Simulation summary

[r2SCAN with semicore states] InGaZnO4 in a low-density amorphous state at 4.75 g/cm³, O atom (bonded to 1 In, 1 Ga and 2 Zn at 1.86 to 2.32 Å), defect-free, quenched sample 8 (remark: such values missed their lab check; a learned potential made the glass): quadrupole coupling C_Q of ¹⁷O = -2.20 MHz